crystal & symmetry & theory & remark & energy of mixing from CuBS2 and AuBS2 in the P21 structure [meV/atom] \\
\hline
CuAuB2S4 & P1, no. 1 & hybrid DFT (HSE06) & doubtful: it includes the strain energy of another functional's geometry & 5.179 \\